{"formula": "Sn3PtSe2S6", "sg": "R-3m", "xc": "r2SCAN", "remark": "doubtful: it includes the strain energy of another functional's geometry", "alloy formation enthalpy from the R-3m parent compounds Sn3PtS8 and Sn3PtSe8 [meV atom⁻¹]": 12.19}